First-principles data

DFT (r2SCAN) predicts that MgTi$_2$Pd$_4$Zn in R-3m, No. 166 has a plasma frequency of 4.40 eV, a rms Fermi velocity of 3.99 ×10⁵ m/s, a resistivity times mean free path of 10.6 ×10⁻¹⁶ Ω m², a lowest plasma frequency of 4.39 eV, a highest plasma frequency of 4.40 eV and a resistivity times mean free path along best axis of 10.5 ×10⁻¹⁶ Ω m².
DFT (r2SCAN) gives jadarite NaLiHSiB$_3$O$_8$ a nearest neighbours (H–O) of 0.97 Å, a nearest neighbours (B–O) of 1.36 Å, a nearest neighbours (Si–O) of 1.62 Å, a nearest neighbours (Li–O) of 1.88 Å and a nearest neighbours (Na–O) of 2.25 Å.
r²SCAN+rVV10 predicts that C$_{11}$H$_{12}$ClN in P2$_1$, No. 4 has a calculated band gap of 3.13 eV.
DFT (r2SCAN) gives Sr$_2$PuHfN$_4$ in P2/m, No. 10 a states at the Fermi level per eV per atom of its element (Sr 4d) of 0.009, a states at the Fermi level per eV per atom of its element (Pu 6d) of 0.006, a states at the Fermi level per eV per atom of its element (Pu 5f) of 0.025, a states at the Fermi level per eV per atom of its element (Hf 5d) of 0.006 and a states at the Fermi level per eV per atom of its element (N 2p) of 0.005.
r²SCAN shifted to the HSE06 gap gives KIn$_2$F$_8$ in C2/m, No. 12 an onset of direct absorption at 1 per μm of 3.35 eV, a calculated onset above band gap of 0.10 eV, an onset of direct absorption at 10 per μm of 3.65 eV, a direct absorption at 589 nm of 0.00 per μm and an efficiency of an ideal solar cell 0.5 μm thick by direct absorption of 2.0 %.
DFT (r2SCAN) gives the 193Ir Mössbauer spectrum of CaIrAsO6 in P-31c an isomer shift against Ir metal (Ir) of -0.01 mm/s.
DFT (r2SCAN) predicts that Ag4Sb3S8 in R-3m has a calculated band gap of 0.00 eV.
DFT (r2SCAN) predicts that Ca3B2S6 in C2/c has a field gradient Vzz (B) of 2.61 ×10²¹ V/m², a field gradient's asymmetry (B) of 0.04, a quadrupole coupling size (B) of 2.56 MHz and a highest NQR line (B) of 1.28 MHz.
DFT (r2SCAN) predicts that La$_2$ScCu in P4mm, No. 99 has a net moment of 0.00 μB per atom.
r²SCAN+rVV10 predicts that KIn$_3$Br$_4$ in P2/c, No. 13 has a band centre from the valence band top (filled shells, Br 4p) of -2.85 eV.
DFT (r2SCAN) predicts that Hf$_3$Fe$_2$ in P4/mmm, No. 123 has a nearest neighbours (Hf–Fe) of 2.71 Å and a nearest neighbours (Hf–Hf) of 3.09 Å.
r²SCAN+rVV10 gives GdPoI in Pmmn, No. 59 a field gradient Vzz (Gd) of 4.77 ×10²¹ V/m², a field gradient's asymmetry (Gd) of 0.05, a quadrupole coupling size (Gd) of 146 MHz, a highest NQR line (Gd) of 73.2 MHz, a field gradient Vzz (Po) of 5.38 ×10²¹ V/m² and a field gradient's asymmetry (Po) of 0.71.